First-principles data

Calculations on a sheet of Bi5SbS4Te5 (Cm) (1 layer) with SG4 yield a CBM depth below vacuum of 4.61 eV.

With TM, we obtain for the (100) surface plane of ordered In0.2Ga0.8As0.4Sb0.6 (I-4m2) (4.3 Å film) a VBM depth below vacuum of 4.65 eV.

Calculations on a neutral vacant F site (VF) in durangite (AlNaAsO4F) (32-atom cell) with mBJ (remark: doubtful) yield a calculated largest spacing between adjacent energy levels near the Fermi level of 3.141 eV.

Calculations on Ge5C (P-3m1) with r²SCAN yield an a-axis lattice constant of 3.781 Å and a c-axis lattice parameter of 18.60 Å.

Calculations on a Ge dopant on a C site (GeC) (next to 2 Ta and 4 Ti) in Ti3TaC4 (Pm-3m) (1 in 16) with GGA-PBEsol (remark: doubtful) yield a substitutional energy of 3.92 eV.

With HSEsol, we obtain for MnP-type MoAs (Pnma) a density of states N(E) averaged over approximately EF ± 0.4 eV of 0.403 states/eV per atom.

Calculations on a neutral Al-on-As antisite (site 6 of 7) in Ga3Al5As7Sb (Cm) (32-atom cell) with HLE17 (remark: doubtful: the moment doesn't fit the electron count, so bands are partly filled on this k-mesh) yield a calculated highest occupied to lowest unoccupied eigenvalue gap of 0.000 eV.

With WC, we obtain for the (010) surface plane of Cu2GeO3 (Cc) (15.9 Å film) (remark: doubtful: it includes the strain energy of another functional's geometry) a surface energy σ of 0.69 J/m^2.

Calculations on a Ni dopant on an Au site (NiAu) in In3Au3Pd2 (P31m) (1 in 9) with GGA-PBEsol yield a density of states N(E) averaged over approximately EF ± 0.4 eV of 0.281 states/eV per atom.

With GGA-PBEsol, we obtain for a neutral Ti vacancy in HfTiNi2Cu2Ga2 (P-4m2) (32-atom cell, from the pure elements) a formation enthalpy of 0.40 eV.

With PET-OMat-S (machine-learned potential), we obtain for ordered CuMnGaSe2.5S0.5 (P1) (remark: not the ground state) a compression modulus of 59 GPa.

With GGA-PBEsol, we obtain for a Zr dopant on a Ti site (ZrTi) (next to 2 Al, 12 Co and 2 Ti) in AlCo8TaTi2 (Pmm2) (1 in 4) (remark: doubtful: two programs disagree under PBEsol) a spin polarization around the Fermi energy of -13.42 % and a total spin magnetic moment of the cell of 4.649 Bohr magnetons.

Calculations on a Zn dopant on an Ir site (Zn(Ir)) in A15 IrV3 (1 in 8) with GGA-PBEsol yield a substitutional energy of 2.03 eV.

With r2SCAN+D3(BJ)-ATM, we obtain for Li substituting for Cd in Cs3CdCl5 (I4/mcm) (1 in 4) a calculated largest spacing between adjacent energy levels near the Fermi level of 4.596 eV and a calculated highest occupied to lowest unoccupied eigenvalue gap of 0.000 eV.

Calculations on a neutral vacant O site (VO) (site 2 of 3) in huntite-type Fe3LaB4O12 (40-atom cell) with r²SCAN (remark: not the ground state) yield a total spin magnetic moment of the cell of 28 Bohr magnetons and a maximum local spin moment of 3.975 Bohr magnetons.

With SCAN+rVV10, we obtain for a film, in (001) orientation, of GeO2 (germanium(IV) oxide) (about 10 Å thick, with Te for the outermost O) a VBM depth below vacuum of 5.72 eV.